DFT results

GaIn3As4 under −0.7% strain was studied in HSE with spin-orbit coupling, exact exchange interpolated by composition, where its intervalley separation from Γ to the lowest X or L valley equals 0.608 eV.
Within HSE with spin-orbit coupling, exact exchange interpolated by composition, GaSb under −1.2% strain is found to have an intervalley separation from Γ to the lowest X or L valley of 0.0843 eV.
Within HSE with spin-orbit coupling, exact exchange interpolated by composition, GaInSb2 is found to have an intervalley separation from Γ to the lowest X or L valley of 0.324 eV.